First-principles data

1. Al4ZnCu3Ca2 [P-4m2]: DFT (r2SCAN) width of hyperbolic range 0.00 eV, mean interband ε2 from 800 to 2500 nm 29
2. ScZnAl [Immm]: DFT (r2SCAN) nearest neighbours (Zn–Zn) 2.49 Å, nearest neighbours (Zn–Al) 2.52 Å, nearest neighbours (Sc–Zn) 2.97 Å
3. SnAmCrEuO6 [F-43m]: r2SCAN+U magnetisation 0.94 T, spin polarisation at Fermi level 100 %
4. MgZnS2 [R3m]: DFT (r2SCAN) shear modulus 26.3 GPa, Young's modulus 69.9 GPa, Poisson ratio 0.33, density 3.03 g/cm³, hydrostatic bulk modulus 67.7 GPa, universal anisotropy index 1.1
5. InBi2Tl3S6 [C2/m]: r2SCAN+rVV10 energy above hull 7 meV/atom, cohesive energy 3.34 eV/atom, density 7.18 g/cm³, formation energy with spin-orbit coupling -0.473 eV/atom
6. BiCaFrCl6 [P312]: r2SCAN+rVV10 shifted to the HSE06 gap refractive index at long wavelengths 1.73, electronic permittivity 3.01, refractive index at 589 nm 1.78, birefringence at long wavelengths 0.008, birefringence at 589 nm 0.010, Abbe number 25
7. EuK2SiSe5 [P2_1/c]: r2SCAN+rVV10 magnetisation 0.33 T
8. La5Sr [P4/mmm]: DFT (r2SCAN) net moment 0.00 μB/atom